Simulation summary

LAK with a full core hole on r2SCAN geometries gives an O atom (neighbours Zn at 1.88 Å (which has 5 O), Zn at 1.90 Å (4 O), In at 2.05 Å (5 O)) in amorphous In-Zn oxide (In:Zn = 2:1) (defect-free, quenched sample 8, 1 eV broadening, energy scale calibrated to ZnO's measured peak) (remark: not checked against measurements; a learned potential made the glass) an O K-edge absorption cross section at the 1st of 5 peaks of 0.65 Mb, a σ_abs at O K-edge peak 2 of 5 of 0.87 Mb, an absolute height of the 3rd of 5 oxygen K-edge absorption peaks of 0.61 Mb, an oxygen K-edge X-ray absorption cross section at peak 4 of 5 of 0.37 Mb and an oxygen K-edge X-ray absorption cross section at peak 5 of 5 of 0.38 Mb.

r2SCAN+rVV10 predicts that a free-standing rutile (P42/mnm) TiO2(110) slab with 4 cation layers (1 O per face swapped for 2 Cl each, both faces, 2×1 cell of area 38 Å²) (remark: not checked against measurements) has a diagonal component of the surface stress tensor along the 5.90 Å cell edge (tension positive) of -0.25 N/m, a surface stress f_⊥ (perpendicular to the 5.90 Å cell edge, positive for tension) of 1.35 N/m and an absolute value of the shear surface stress τ_xy with x parallel to the 5.90 Å lattice vector of 0.00 N/m.

r²SCAN gives Ta on Al's site in wurtzite AlN in P63mc (net spin 1 μB at charge +1 and 2 μB at charge 0) (remark: this method missed its lab check) an ε(1+/0) − E_v of 3.50 eV and an E_c − ε(1+/0) of 1.41 eV.

rev-vdW-DF2 on r2SCAN+rVV10 geometries gives one He atom in vitreous Ta3N5 (site of lowest insertion energy in one supercell, nearest atom of the unperturbed glass 2.39 Å from its center, tightest contact He–N 2.46 Å) (remark: not checked against measurements; a learned potential made the glass; bonds of the glass change; counted from a lower form of the glass) a solution energy E_sol (gas-phase reference, negative = bound) of 0.33 eV.

r2SCAN+rVV10 gives a bilayer of BiTeCl (Te-Bi-Cl from the bottom) sliding from AbC AcB to AbC BaC stacking (sites lettered from the bottom, anions in capitals) (remark: not checked against measurements) a lone-BiTeCl-layer potential step magnitude on this lattice of 0.980 V, a change in the vacuum-to-vacuum electric potential difference, top minus bottom of 53.2 mV, a switchable 2D polarisation (half the magnitude of the change in vertical dipole per unit area) of 0.236 pC/m, an interlayer binding energy per unit area for the AbC BaC stacking of 13.08 meV/Å², a sliding barrier out of AbC BaC stacking of 25.60 meV per unit cell and a sliding barrier per unit area out of AbC BaC stacking of 1.639 meV/Å².

ωB97M-V//ωB97X-D3(BJ) gives gaseous YH(OiPr)2 (name: hydridodiisopropoxoyttrium) (remark: not checked against measurements) a vertical ionisation energy (VIE) of 8.90 eV, an IE_ad (rearranged cation structure) of 7.17 eV, an electron affinity (vertical) of 0.18 eV, an electron affinity (adiabatic) of 0.46 eV and a vertical photodetachment energy of the anion of 0.63 eV.

optB88-vdW//rev-vdW-DF2 gives CH3CH2I(ads) → C2H5(ads) + I(ads) on Me-amd-precovered (2.5 nm⁻²) Rh(111) (1.57 nm² cell, Me-amd: N,N'-dimethylacetamidinate) (remark: the same calculation in rev-vdW-DF2 missed its lab check on clean surfaces' barriers; any barrier to entering the layer is left out) a transition-state energy referenced to the vapour-phase reactant of -0.72 eV.

r2SCAN with half a core hole gives an O atom (neighbours In at 2.09 Å (which has 4 O), In at 2.12 Å (5 O), Zn at 2.17 Å (4 O), In at 2.18 Å (5 O); 2.32 Å from the defect) at an O vacancy (charge +2; the missing O was bonded to 2 In, 1 Ga and 1 Zn; nearest metals Ga at 2.1 Å, Zn at 2.4 Å, In at 2.4 Å, In at 2.7 Å and Ga at 3.0 Å) in amorphous In-Ga-Zn oxide (In:Ga:Zn = 2:1:2) (1 eV broadening, energy scale calibrated to ZnO's measured peak) (remark: such values missed their lab check; a learned potential made the glass; includes a lasting rearrangement of the glass) an O K-edge XANES onset energy at σ = 0.25 Mb of 531.56 eV, an absorption-weighted mean photon energy ⟨E⟩ at the O K edge from 528 to 548 eV of 538.38 eV, an oxygen K-edge absorption peak energy (1st of 4 peaks) of 533.5 eV, an absorption peak position E_peak at the O K edge (peak 2 of 4) of 535.0 eV, an energy of the 3rd of 4 absorption maxima at the oxygen K edge of 538.9 eV and an O K-edge XAS peak position (4th of 4 peaks) of 542.4 eV.

harmonic transition-state theory on RPBE//rev-vdW-DF2 gives the reaction O3* → O2* + O* on Ir(111) precovered with 1.9 hfac per nm² (1.61 nm² cell, hfac: hexafluoroacetylacetonate) (remark: the layer rearranges into a higher form than its reference, and a lower one may exist; an adsorbed state may be short-lived; it may split as it lands; no saddle, as the path falls straight to the products) a log10 k_f(200 °C) in s⁻¹ of 13.0, a log10 k_f(300 °C) in s⁻¹ of 13.1 and a log10 k_f(400 °C) in s⁻¹ of 13.1.

HSE06 gives an aluminum–tungsten defect pair (Al_Hf–W_Hf) in HZO in Pc (polar orthorhombic phase, Hf and Zr in alternate (001) planes, charge 0, spin 1/2, about C1 symmetry, nucleus: O with 1 W at 2.04 Å, 2 Zr at 2.15 to 2.34 Å and 1 Hf at 2.31 Å, 2.04 Å from the atom with the most spin) a principal component of A(¹⁷O) with the smallest absolute value of 4.90 MHz, an oxygen-17 hyperfine interaction tensor eigenvalue with the middle absolute value of 6.12 MHz, an oxygen-17 hyperfine interaction tensor eigenvalue farthest from zero of -10.1 MHz and a core-polarisation term of the isotropic ¹⁷O HFCC of 2.36 MHz.

HSE06 gives the N_2O≡Si• dangling bond with added S, near the Si4O5N2/Si(001) interface (in the amorphous Si4O5N2, 4.1 Å away from interface 1) (remark: one site in one model; the site was built around H, so may be tight; a lower structure may be missing; the passivant also bonds to other atoms; its rebonding leaves an atom further out short of a bond; not checked against measurements) an E_b(S) at constant q = +1 (vs. free S atom, E_b > 0 means bound) of 2.56 eV and an E_bind (isolated S atom reference, E_F = E_VBM(Si), > 0 if bound) of 2.44 eV.

LAK on r2SCAN geometries predicts that a Ga atom (bonded to 4 O; 3.60 Å from the defect) at an O vacancy holding two H (charge +2; as one H on metal and a hydroxyl; the missing O was bonded to 2 Ga and 1 Zn; nearest metals Ga at 1.7 Å, Zn at 2.0 Å, Ga at 2.9 Å, Zn at 3.0 Å and Ga at 3.3 Å) in amorphous Ga-Zn oxide (Ga:Zn = 1:5) (remark: such values missed their lab check; a learned potential made the glass) has a ⁷¹Ga quadrupolar coupling constant C_Q of -10.5 MHz.

HSE06 on r2SCAN+rVV10 geometries gives zinc blende AlN with Mg on 6.25% of the cation sites and Mo on 2.08% of the cation sites (stress-free, one quasi-random Al44Mg3MoN48 cell) (remark: not checked against measurements) an energy referenced to the wurtzite polymorph of 43.6 meV per formula unit.

PBEsol predicts that substitutional Y at the Al site in amorphous Al2O3 between two Ru(0001) electrodes (2.4 Å from the outermost electrode layer at interface 1, site with 3 O + 2 Ru nearest neighbours, areal density 10.5×10¹³ cm⁻²) (remark: one site in one model; not checked against measurements) has a formation energy at the electrode's Fermi level (against hcp Y and fcc Al) of -0.36 eV.

rev-vdW-DF2 gives the NH2-covered Al/Cu-terminated η2-CuAl(001) surface (axes b < c < a) (slab cell with a surface area of 1.23 nm²) (remark: not checked against measurements; the surface itself rearranges; at best metastable in rev-vdW-DF2; may be far too high, as forms that rebuild the surface were set aside) an adsorbate formation energy averaged over the layer, 9.7 nm⁻², with chemical potentials set by NH3(g) and H2(g) of -0.73 eV.

HSE06 gives interstitial H near the Si(001)/HfO2 interface (0.7 Å into the amorphous HfO2 from interface 1, the upper (001) face of Si against HfO2, bonded to 1 O at charge +1, bonded to 1 Hf + 1 Si at charge -1) (remark: one site in one model; its rebonding leaves an atom further out short of a bond; this method missed its lab check) an isotropic part of the 29Si hyperfine tensor at the atom with the largest spin, charge state 0 of -258.1 MHz.